Simulation summary

| compound | symmetry | case | method | remark | formation enthalpy [eV] |
|---|---|---|---|---|---|
| In₂GaAl₃Sb₆ | Pmm2 | neutral antisite Sb on the Al sublattice (site 1 of 2), 48-atom cell, chemical potentials of the pure elements | r2SCAN | - | 1.88 |
| Ti3NbGe5Si3 | P2 | neutral Nb-on-Ge antisite (next to 8 Ge, 2 Nb, 1 Si and 3 Ti), 36-atom cell, from the pure elements | revTPSS | doubtful: it includes the strain energy of another functional's geometry | 1.70 |
| V₁₅Co | Cmmm | neutral vanadium vacancy (site 4 of 7), in the cobalt-rich limit, using a cell of 32 atoms | PET-OMat-S (machine-learned potential) | - | 2.59 |
| K₂NbCl₆ (potassium hexachloroniobate(IV)) | P-3m1 | neutral interstitial Nb, 27-atom cell, chemical potentials of the pure elements | PET-MAD-S 1.6 (machine-learned potential) | doubtful: it includes the strain energy of another functional's geometry | 0.60 |
| Ti6Sn2O | Fm-3m | neutral Sn vacancy, 36-atom cell, from the pure elements | PBEsol | - | 3.10 |
| MoZn₃ | Pm-3m | neutral antisite Mo on the Zn sublattice, in the zinc-rich limit, using a cell of 32 atoms | PBEsol | - | 1.67 |
| Zr₃W₃Al₂C₄ | P-3m1 | neutral antisite C on the Al sublattice, 48-atom cell, chemical potentials of the pure elements | PBEsol | - | 4.08 |
| In₄GaAl₃Sb₈ | R3m | neutral antisite Ga on the In sublattice (site 1 of 2), 32-atom cell, chemical potentials of the pure elements | r2SCAN+SOC | doubtful: it includes the strain energy of another functional's geometry | 0.04 |